Calculated properties

At the PET-OMat-S (machine-learned potential) level, BeCd3Se4 (Cmmm) shows a formation enthalpy of -0.39 eV per atom. According to r²SCAN, NiPt2 (Fm-3m) (remark: doubtful) has a min. optical phonon freq. at Γ (imag. as negative) of 143.4 1/cm. According to PET-OMat-S+D3(BJ) (machine-learned potential), Bi3SbSeTe5 (Cm) has a K0 of 36 GPa. According to r²SCAN, a sheet of Sb2Se2SnTe2 (uniaxial Δa/a0 = +0.8%, with a the shortest lattice vector) has a mean NN distance of 2.927 Å, a geometric thickness (center to center of the outermost atoms) of 11.09 Å, a shortest bond length from Sb to its first coordination sphere of 2.974 Å, a longest Sb bond length in the first coordination shell of 3.024 Å and a resulting in-plane strain in the transverse direction of -0.187 %.